formula	space group	system	functional	remark	surface energy per unit area [J m-2]
SiC3	R3m	(11-20)-oriented surface, 4.2 Å film	r²SCAN	doubtful: it includes the strain energy of another functional's geometry	1.94
CaCo2P2	I4/mmm	(100)-oriented surface, 3.8 Å film	CHGNet 0.3.0 (machine-learned potential)	-	0.94
ordered Ga0.25Al0.75As0.75Sb0.25	Cm	(010)-oriented surface, 4.1 Å film	MACE-MPA-0+D3(BJ) (machine-learned potential)	-	0.76
chalcopyrite MgSiN2	-	(110)-oriented surface, 9.8 Å film	MACE-MPA-0 (machine-learned potential)	-	2.26
HgLiTe	Pnma	(100)-oriented surface, 7.8 Å film	GGA-PBEsol	doubtful: the cells may differ in a second way, such as a distortion that only some of them made, so their differences needn't come from the stated change	0.39
LiIrGa2	Fm-3m	(110) surface, 6.4 Å film	GGA-PBEsol	-	1.16
D0a TaNi3	-	(100)-oriented surface, 6.4 Å film	GGA-PBE	-	2.20
PdNi	R-3m	(10-10)-oriented surface, 4.6 Å film	MEAM (force field)	-	1.53
SrCuZnGe2	I-4m2	(100)-oriented surface, 4.2 Å film	GGA-PBEsol	-	0.99
ordered Al0.5In0.5CuO2	P-3m1	(11-20)-oriented surface, 6.2 Å film	r²SCAN	-	0.84
Hg5Se2Te3	R3m	(11-20) surface, 9.2 Å film	r2SCAN+D3(BJ)	doubtful: it includes the strain energy of another functional's geometry	0.23
SnSb	I-4m2	(100)-oriented surface, 14.9 Å film	GGA-PBEsol	-	0.39
GdCl3	P63/m	(0001) surface, 4.0 Å film	r²SCAN	doubtful: it includes the strain energy of another functional's geometry	0.06
Ge3C	P3m1	(11-20)-oriented surface, 5.4 Å film	GGA-PBEsol	-	0.70
TiNbO4	Cmmm	(100)-oriented surface, 13.4 Å film	PET-OMat-S (machine-learned potential)	-	0.50
Sn2SbBr	P-6m2	(11-20)-oriented surface, 6.4 Å film	PET-OMAD-S (machine-learned potential)	-	0.41
ordered TiSi0.5Ge0.5	C2/m	(010)-oriented surface, 5.5 Å film	LDA	doubtful: it includes the strain energy of another functional's geometry	2.09
CrB-type CaSi	-	(001)-oriented surface, 7.7 Å film	PBE+D3(BJ)	-	1.08
ordered Ga0.5Al0.5As	P3m1	(11-20)-oriented surface, 8.0 Å film	LDA	doubtful: it includes the strain energy of another functional's geometry	0.80
ThAgPO	P4/nmm	(100)-oriented surface, 4.0 Å film	GGA-PBEsol	-	1.24
vacancy-ordered double perovskite Rb2SnBr6	-	(111)-oriented surface, 6.1 Å film	rSCAN	doubtful: it includes the strain energy of another functional's geometry	0.07
TaTiO4	Cmmm	(010)-oriented surface, 10.2 Å film	GGA-PBE	-	0.45
ordered Zr0.5Ti0.5GeSi	C2	(100)-oriented surface, 6.5 Å film	PET-MAD-S 1.6 (machine-learned potential)	-	1.53
HfSiC2	R3m	(11-20)-oriented surface, 9.9 Å film	GGA-PBE	-	1.30